DFT results

Crystal	Case	Theory	Remark	Y 3d core-level shift with respect to Y_Zr in the -1 charge state [eV]
monoclinic zirconium dioxide	Al–Y defect pair (Al(Zr)–Y(Zr)), charge -2, atom: Y with 7 O at 2.17 to 2.43 Å, part of the defect	PBEsol ΔSCF on r2SCAN geometries	such values missed their lab check, which had only other elements	0.08